We ran HSE06 on the S_C–V_Si center in 4H-SiC (4H polytype, charge 0, spin 1, on the hexagonal site of C and the hexagonal site of Si, about Cs symmetry, nucleus: C with 4 Si at 1.88 to 1.90 Å, 2.95 Å from the atom with the most spin, mean of 2 alike) and found that its ¹³C hyperfine tensor eigenvalue with the smallest absolute value is 4.78 MHz, its principal ¹³C hyperfine coupling constant of intermediate magnitude is 4.86 MHz, its largest-magnitude principal value of the ¹³C hyperfine tensor is 12.0 MHz and its core-polarization contribution to the ¹³C isotropic hyperfine coupling constant is -2.45 MHz.